Simulation summary

4H-carborundum in #186, O_C-N_C pair, on the hexagonal site of C and the quasi-cubic site of C, net spin 1 μB at charge 0 and 0 μB at charge -1, in a metastable form at charge -1
functional: DFT-HSE06
remark: one charge is never the lowest (negative U); such values missed their lab check
Franck–Condon relaxation energy in charge state 0 after a vertical transition from charge state -1: 0.89 eV
Huang–Rhys factor in charge state 0, starting from the geometry of charge state -1: 24
effective phonon frequency ħΩ for charge state 0 in the 0/-1 configuration coordinate diagram: 34 meV
Franck–Condon relaxation energy in charge state -1 after a vertical transition from charge state 0: 0.47 eV
Huang–Rhys factor in charge state -1, starting from the geometry of charge state 0: 13
effective phonon frequency ħΩ for charge state -1 in the 0/-1 configuration coordinate diagram: 31 meV

Y impurity at the coincidence interface of (111)-oriented Cu and (0001)-oriented Ru, one solute atom per 0.72 nm², matched at 13:12 surface cells, rotated by 16.1°, Ru strained by -2.7% and -2.7%
functional: DFT-r2SCAN
remark: not checked against measurements; an idealized interface, with no sites tried inside the Ru; the conductor would break within itself first
surface segregation energy of the solute at the Ru fracture surface relative to a substitutional site in bulk Cu (negative = favorable): -2.29 eV

protolysis transition state (ZrCl4 + (CH3)3CNH2 → Zr((CH3)3CNH)Cl3 + HCl, gas phase), singlet path
functional: ωB97X-D3(BJ)
length of the forming H–Cl bond: 1.29 angstrom
Mayer bond order of the forming H-Cl bond: 0.93

rhombohedral AlF3, Bi atom occupying an Al lattice site, dopant-favourable growth limit, (Δμ_Bi, Δμ_Al) = (0, -5.04) eV with respect to the elements
functional: r2SCAN with HSE06 band edges
remark: not checked against measurements
E_form at the VBM (q = +1): -0.28 eV
E_form at the VBM (q = 0): 2.24 eV
E_form at the VBM (q = -1): 11.43 eV
formation energy ΔEf with the Fermi level at the center of the bandgap: 2.24 eV

NH2/NH-terminated β-Si3N4(0001) (6.0 and 6.0 nm⁻², respectively), reaction N-Ta(NH2)2(NMe2)2* + NH3 → N-Ta(NH2)3(NMe2)* + HNMe2 (co-reactant's ligand exchange; following N-H* + Ta(NMe2)5 → N-Ta(NMe2)4* + HNMe2 and then N-Ta(NMe2)4* + NH3 → N-Ta(NH2)(NMe2)3* + HNMe2 and then N-Ta(NH2)(NMe2)3* + NH3 → N-Ta(NH2)2(NMe2)2* + HNMe2; the grafted Ta is bonded to one NH of the surface), 1.50 nm² cell
functional: HSE06-D3(BJ)//r2SCAN+rVV10
remark: r2SCAN+rVV10 missed its lab check on barriers
reaction barrier with respect to the adsorbed initial state: 0.92 eV
saddle-point energy relative to the reactant asymptote: 0.48 eV
activation barrier for the reverse reaction, starting from the adsorbed products: 0.29 eV

the reaction SiCl4* → SiCl3* + Cl* on Si-terminated C54-TiSi2(111) precovered with 3.7 CH3CH(CH3)O per nm², 1.36 nm² cell
functional: RPBE//rev-vdW-DF2
remark: the surface itself rearranges; the barrier may be too low, as DFT didn't follow the whole path; the reactant is unbound in this method, so this means little
ETS − EIS, with the adsorbed reactant as initial state: 1.09 eV

SiF2I2 adsorbed on Si/Ti-terminated Ti5Si3(0001)
functional: RPBE//rev-vdW-DF2
remark: the same calculation in rev-vdW-DF2 missed its lab check; the program warned about an electronic state; an adsorbate has partly split
adsorption energy E_ads (negative = bound): -1.25 eV
formation energy w.r.t. HF(g) + SiH4(g) + HI(g) + H2(g): -4.62 eV

TiB2 in P6/mmm, Cr migration by the vacancy mechanism, on Ti's site, paired with a vacancy of Ti
functional: DFT-r2SCAN
Bader charge of Cr in the lowest-energy configuration: 1.11 e
magnetic moment of Cr in the lowest-energy state: 1.45 μB
ΔV_rel (ground state): -4.6 Å^3
closest Cr-B contact in the lowest-energy structure: 2.33 angstrom
closest Cr-Ti contact in the lowest-energy structure: 3.01 angstrom

O2 adsorbed on bare Ni(100), coverage 1.04 per nm², intact
functional: r2SCAN+rVV10
remark: at best metastable, as a reacted form is lower in r2SCAN+rVV10
adsorbate charge state from Bader charge analysis (net charge, electron gain negative): -0.92 e
change in work function on adsorption (ΔΦ): 0.59 eV
adsorbate magnetic moment, Hirshfeld spin analysis, magnitude: 0.57 μB

amorphous Ta2O5 with 4.7 OH per nm², etch step HCl(g) → Cl (held as an anion, near the surface but with no covalent bond to it) + H (on 1 O) (HCl splitting its H-Cl bond, starting over Ta and O), 1.27 nm² cell
functional: r2SCAN+rVV10
remark: one patch of a glass that a learned potential made; the surface is metastable, as it has a lower form
position of the slab's highest filled level prior to reaction, with the vacuum level set to zero: -6.64 eV
vacuum-referenced lowest unoccupied eigenvalue of the slab prior to the step: -2.91 eV
shift in the cell's outward dipole moment in the adsorbed-product state, referenced to the surface before the step: -0.64 e Å

free-standing (111) slab of polar orthorhombic (Pca21) ZrO2 with 6 cation layers, polar axis c, 1×2 cell, with 2 × (OH⁻ added on the positive face and H⁺ added on the negative face), doped with 2 Al for Zr and 1 O vacancy per 92 Å² cell, dopants in the outermost cation layer at the polarization's negative face
functional: r2SCAN on r2SCAN+rVV10 geometries
remark: the same calculation in r2SCAN+rVV10 missed its lab check; includes a lasting rearrangement of the host
segregation energy relative to the film center (negative = favorable): -1.087 eV per Al

H/Al(111) at a coverage of 1.2 atoms/nm², recoil ejection of AlH from the surface, kick along the outward normal to the group AlH as a whole, which has 9 Al-Al and 2 H-Al bonds to the surface and whose Al lies 0.86 Å below the highest atom, 0.83 nm² cell at 0 K, one trajectory after a recoil of 4.734 eV
functional: r2SCAN molecular dynamics
potential energy change ΔV at 80.79 fs along the trajectory: 3.47 eV
potential energy change ΔV at 99.16 fs along the trajectory: 3.83 eV
potential energy change ΔV at 122.45 fs along the trajectory: 3.73 eV

hydroxylated monoclinic HfO2(-111) with terminal and bridging OH densities of 2.3 and 2.3 nm⁻² respectively, band of the symmetric Mo-O stretch of O bonded to Hf and Mo (one mode per cell) at the reacting site after the step O-H* + O-MoO2Cl* → (O)2MoO2* + HCl (earlier: MoO2Cl2 binds at O-H and loses Cl as HCl), 1.3 nm² cell
functional: r2SCAN+rVV10
remark: such values missed their lab check in r2SCAN+rVV10; other bonds also changed, which the equation doesn't show; the product may have lower forms
ω_harm: 838 cm⁻¹
harmonic vibrational frequency upon H-to-D isotopic substitution: 838 cm⁻¹

planar-constrained hexagonal h-Al0.75Sc0.25N with 4.17% of the cations replaced by Zn and 4.17% by Zr, stress-free, one quasi-random Al32Sc12Zr2Zn2N48 cell
functional: HSE06 on r2SCAN+rVV10 geometries
remark: this method missed its lab check
theoretical energy band gap (counting any defect levels): 2.9 eV

hydroxyl-terminated β-Ga2O3(010), 5.8 terminal OH and 5.8 bridging OH per nm², reaction O-SnMe3* + H2O → O-SnMe2(OH)* + CH4 (co-reactant's ligand exchange; following O-H* + SnMe4 → O-SnMe3* + CH4; the grafted Sn is bonded to one O of the surface), 1.37 nm² cell
functional: HSE06-D3(BJ)//r2SCAN+rVV10
remark: not checked against measurements
adsorption energy before reaction (negative if bound): -0.85 eV
reaction energy from separated reactants to separated products: -0.87 eV
reaction energy at the most stable site found, from separated reactants to separated products: -0.92 eV
ΔE_rxn from the separated reactants to the adsorbed products, prior to desorption: -1.04 eV
desorption energy of the gaseous product: 0.18 eV

amorphous InGaZnO4 with 6.9 OH per nm², band of the N-H stretch of hydrogen-bonded NH bonded to C and Si (one mode per cell) at the reacting site before the step O-SiH2(NHtBu)* + H2O → O-SiH2(OH)* + tBuNH2 (earlier: SiH2(NHtBu)2 binds at O-H and loses NHtBu as tBuNH2), 1.2 nm² cell
functional: DFT-PBEsol
remark: not checked against measurements; one small patch, and a learned potential made the glass; rough, from few k-points
infrared intensity per cell, sum of the two in-plane polarizations: 39 km/mol

surface step Ni(CH2CHCH2)2* → Ni(CH2CHCH2)(CH2CCH2)* + H* on the Ni termination of δ-Ni2Si(100) (cell axes b < a < c) covered beforehand with 2.9 CH2CHCH2 per nm², 1.05 nm² cell
functional: optB88-vdW//rev-vdW-DF2
remark: the same calculation in rev-vdW-DF2 missed its lab check on clean surfaces' barriers; the layer rearranges into a higher form than its reference, and a lower one may exist
ETS − EIS, with the adsorbed reactant as initial state: 1.39 eV
apparent activation barrier, referenced to the gas-phase reactant: 0.47 eV

hydroxylated Al2O3(0001) of the α phase, with 15.3 bridging OH groups per nm², reaction O-Ta(NMe2)4* + H2O → O-Ta(NMe2)3(OH)* + HNMe2 (co-reactant's ligand exchange; following O-H* + Ta(NMe2)5 → O-Ta(NMe2)4* + HNMe2; the grafted Ta is bonded to one O of the surface), 1.37 nm² cell
functional: r2SCAN+rVV10
TS bond length of the new H-N bond: 1.60 angstrom
TS bond length of the new Ta-O bond: 2.19 angstrom
saddle-point distance R(O···H) of the bond broken in the reaction: 1.05 angstrom
saddle-point distance R(Ta···N) of the bond broken in the reaction: 2.26 angstrom
lower bound on the imaginary frequency of the transition state: 274 cm⁻¹

product complex for the gas-phase ligand-exchange reaction WO(C2H5)F3 + Zn(C2H5)2 → WO(C2H5)2F2 + Zn(C2H5)F, singlet
functional: ωB97X-D3(BJ)
Zn–F separation for the bond created by the reaction: 1.96 angstrom
Zn–F Mayer BO (bond made in the reaction): 0.39

amorphous oxide with a metal composition of In:Ga:Zn = 1:3:6, Ga atom (with a share of the trapped electrons; neighbours O at 1.91, 1.93 and 1.96 Å; nearest metal Zn at 2.55 Å; 1.65 Å from the defect) at an O vacancy with one H 2.5 Å away (charge -1; as H on metal; the missing O was bonded to 1 Ga and 2 Zn; the metals nearest to the vacant site are Zn at 1.3 Å, Ga at 1.7 Å, Ga at 2.8 Å, Zn at 2.9 Å and Zn at 3.4 Å)
functional: DFT-r2SCAN
remark: such values missed their lab check; a learned potential made the glass; metals trap two of the electrons, and in HSE06 such forms are almost never as stable as charge +1
C_Q (e²qQ/h) of ⁷¹Ga: -25.4 MHz
asymmetry parameter of the nuclear quadrupole interaction: 0.31

aqueous-phase Si–O bond breaking by HF2⁻ in the Si(OH)3-OC(O)CH3 cluster modelling deposited SiO2, 3 further explicit waters, etchant at 1 mol/L, associative path
functional: r2SCAN-D4/SMD//B3LYP-D4
remark: this method missed its lab check
Gibbs free energy barrier at 25 °C (largest rise from the reactants or any preceding minimum): 20.6 kJ/mol
log10 of the reaction rate per bond in 1/s from the Eyring equation at 25 °C with 1 M etchant: 9.2

Cl/Au(100) with 11.9 Cl atoms nm⁻² adsorbed on the originally clean surface, 1.34 nm² cell
functional: r2SCAN+rVV10
remark: a rebuilt layer, which a real surface needn't reach; from a provisional projection
⟨ICOHP⟩ of intact Au–Au back bonds, before modification, surface Au sites taking up 1 added Cl: -0.69 eV
ICOHP_avg,after of retained Au–Au back bonds for surface Au coordinated by 1 added Cl: -0.72 eV

amorphous Hf2Si2O5N2 network, one triplet O2 molecule
functional: r2SCAN on r2SCAN+rVV10 geometries
remark: not checked against measurements; a learned potential made the glass; the search can miss sites where the gas takes an electron or reacts; for the intact gas, which may also react with the glass; may be too low, as a cell with no path isn't counted; in some cells what the saddle joins is unconfirmed, or the gas is partly an ion, which semilocal DFT favours, or some of the gas's spin passes to the glass, or the top is approximate, as no saddle converged
activation energy for permeation, from the gas phase to the top of the easiest path through the glass (median of 4 cells): 2.68 eV
migration barrier from the lowest-energy site to the highest saddle point on the most favorable path through the glass, median across 4 simulation cells: 2.57 eV

gas-phase protolysis MgCp2 + N2H4 → Mg(NH2NH)Cp + CpH
functional: transition-state theory with Eckart tunneling on ωB97M-V//ωB97X-D3(BJ)
remark: this method missed its lab check on rates
log10 P_rxn (per collision, T = 100 °C, high-pressure limit): -14.4
log10 P_rxn (per collision, T = 200 °C, high-pressure limit): -12.2
log10 P_rxn (per collision, T = 300 °C, high-pressure limit): -10.8
log10 P_rxn (per collision, T = 400 °C, high-pressure limit): -9.8